Simulation summary

According to r²SCAN+rVV10//rev-vdW-DF2, CH3CCH adsorbed on Al/Cu-terminated η2-CuAl(001) (axes b < c < a) (remark: the same calculation in rev-vdW-DF2 missed its lab check on binding energies) has a Gibbs adsorption energy within the harmonic approximation at 200 °C and 10 Pa of -0.66 eV, a Gibbs adsorption energy within the harmonic approximation at 300 °C and 10 Pa of -0.40 eV and a Gibbs adsorption energy within the harmonic approximation at 400 °C and 10 Pa of -0.15 eV.

According to RPBE//rev-vdW-DF2, F(ads) as an atomic adsorbate on Al-terminated NiAl(100) (remark: the same calculation in rev-vdW-DF2 missed its lab check on binding energies) has a Gibbs adsorption energy within the harmonic approximation at 200 °C and 10 Pa of -4.61 eV, a Gibbs adsorption energy within the harmonic approximation at 300 °C and 10 Pa of -4.41 eV and a Gibbs adsorption energy within the harmonic approximation at 400 °C and 10 Pa of -4.21 eV.

According to RPBE//rev-vdW-DF2, AlF/Rh(100) (remark: the same calculation in rev-vdW-DF2 missed its lab check on binding energies) has a Gibbs adsorption energy within the harmonic approximation at 200 °C and 10 Pa of -2.03 eV, a Gibbs adsorption energy within the harmonic approximation at 300 °C and 10 Pa of -1.79 eV and a Gibbs adsorption energy within the harmonic approximation at 400 °C and 10 Pa of -1.56 eV.

At the rev-vdW-DF2 level, CH3C(CH2)NH2 adsorbate on Al/Cu-terminated θ-phase CuAl2(101) (remark: this method missed its lab check on binding energies) shows a Gibbs adsorption energy within the harmonic approximation at 200 °C and 10 Pa of 0.30 eV, a Gibbs adsorption energy within the harmonic approximation at 300 °C and 10 Pa of 0.55 eV and a Gibbs adsorption energy within the harmonic approximation at 400 °C and 10 Pa of 0.80 eV.

At the rev-vdW-DF2 level, Ir(cod)Cp adsorbed on Ir(211) (cod: 1,5-cyclooctadiene) (remark: this method missed its lab check on binding energies; an adsorbate's ring lies on the surface, and has nearly left its metal) shows a Gibbs adsorption energy within the harmonic approximation at 200 °C and 10 Pa of -2.50 eV, a Gibbs adsorption energy within the harmonic approximation at 300 °C and 10 Pa of -2.19 eV and a Gibbs adsorption energy within the harmonic approximation at 400 °C and 10 Pa of -1.88 eV.

According to rev-vdW-DF2, Al(C2H5)2(acac) on Al/Ru-terminated RuAl(110) (acac: acetylacetonate) (remark: this method missed its lab check on binding energies) has a Gibbs adsorption energy within the harmonic approximation at 200 °C and 10 Pa of -0.91 eV, a Gibbs adsorption energy within the harmonic approximation at 300 °C and 10 Pa of -0.56 eV and a Gibbs adsorption energy within the harmonic approximation at 400 °C and 10 Pa of -0.22 eV.

According to r²SCAN+rVV10//rev-vdW-DF2, MoOBr4* on Si-terminated Mo5Si3(110) (remark: the same calculation in rev-vdW-DF2 missed its lab check on binding energies) has a Gibbs adsorption energy within the harmonic approximation at 200 °C and 10 Pa of -2.75 eV, a Gibbs adsorption energy within the harmonic approximation at 300 °C and 10 Pa of -2.45 eV and a Gibbs adsorption energy within the harmonic approximation at 400 °C and 10 Pa of -2.16 eV.

According to r²SCAN+rVV10//rev-vdW-DF2, adsorbed CH3 on the Mo–Si-terminated t-MoSi2(110) surface (t = tetragonal) (remark: the same calculation in rev-vdW-DF2 missed its lab check on binding energies) has a Gibbs adsorption energy within the harmonic approximation at 200 °C and 10 Pa of -0.63 eV, a Gibbs adsorption energy within the harmonic approximation at 300 °C and 10 Pa of -0.38 eV and a Gibbs adsorption energy within the harmonic approximation at 400 °C and 10 Pa of -0.13 eV.